Calculated properties

HSE06@PBE gives a 2D form of HSnPO3 (+1.5% in-plane uniaxial strain perpendicular to the shortest lattice vector) a calculated smallest direct gap of 5.334 eV.

DFT (r2SCAN) gives rutile MnF2 a calculated smallest direct gap of 3.117 eV. Experimentally, MnF2 (P42/mnm) has a band gap of 9.0 eV (rutile).